Simulation summary

1. Ba₃Te [R3̄m, no. 166]: r²SCAN+rVV10 N(E_F) including spin-orbit coupling 0.88 per eV per atom
2. Sr₃Ag₃In₈ [Immm, no. 71]: r2SCAN meta-GGA ρλ product along the least favorable axis 32.6 ×10⁻¹⁶ Ω m²
3. Rb₂CrCl₃F [Immm, no. 71]: r²SCAN+U+rVV10 absolute value of the nuclear quadrupole coupling constant of chromium 32.0 MHz, highest zero-field quadrupole resonance frequency of the Cr nuclei 16.1 MHz, principal component of the electric field gradient at the fluorine site 11.6 ×10²¹ V/m², F-site field-gradient asymmetry parameter 0.04
4. Ta₂NbAl₂ [P4/mbm, no. 127]: r2SCAN meta-GGA average atomic basin volume of tantalum from Bader analysis 19.6 Å^3, average atomic basin volume of niobium from Bader analysis 17.8 Å^3, average atomic basin volume of aluminum from Bader analysis 12.8 Å^3
5. Sc₂VC₂ [C2/c, no. 15]: r2SCAN meta-GGA compression modulus 141 GPa
6. La₄Al [I4/m, no. 87]: r2SCAN meta-GGA L* value 87, a* value -1, b* coordinate in CIELAB colour space 0.00, CIELAB chroma C* 1
7. InVF3 [Pm-3m]: r²SCAN+U effective mass of electrons 0.43 mₑ
8. MgZrRuIr [F4̄3m, no. 216]: r2SCAN meta-GGA average Bader charge of Mg 1.60 e, average Bader charge of Zr 1.66 e, average Bader charge of Ru -1.22 e, average Bader charge of Ir -2.03 e
9. Ta₃RuRh₂ [P4/mmm, no. 123]: r2SCAN meta-GGA Ta 5d projected DOS at the Fermi level (states/eV per Ta atom) 1.04, Ru 4d projected DOS at the Fermi level (states/eV per Ru atom) 0.84, Rh 4d projected DOS at the Fermi level (states/eV per Rh atom) 0.46
10. Ti₃Pd₂Zn [Pmmm, no. 47]: r2SCAN meta-GGA principal component of the electric field gradient at the palladium site 1.04 ×10²¹ V/m², Pd-site field-gradient asymmetry parameter 0.33, absolute value of the nuclear quadrupole coupling constant of palladium 16.6 MHz, highest zero-field quadrupole resonance frequency of the Pd nuclei 4.89 MHz, principal component of the electric field gradient at the zinc site -4.46 ×10²¹ V/m², Zn-site field-gradient asymmetry parameter 0.29
11. Mg₃Zn₂Ga₄ [C2/m, no. 12]: r2SCAN meta-GGA number of 3d electrons per zinc atom in filled states 10, occupied Zn 3d band centre relative to E_F -7.95 eV, number of 4s electrons per gallium atom in filled states 1.3, occupied Ga 4s band centre relative to E_F -6.79 eV, number of 4p electrons per gallium atom in filled states 3.0, occupied Ga 4p band centre relative to E_F -3.40 eV
12. Cs₂Mo₂O₇ [C2/m, no. 12]: r²SCAN+rVV10 density of states effective mass for electrons 4.9 mₑ, conduction band effective density of states N_c at room temperature 2.7e+20 cm⁻³, spacing of the two lowest CBs 0.05 eV, hole effective mass m_h* 4.3 mₑ, density of states effective mass of holes 6.6 mₑ, valence-band effective DOS at room temperature 4.3e+20 cm⁻³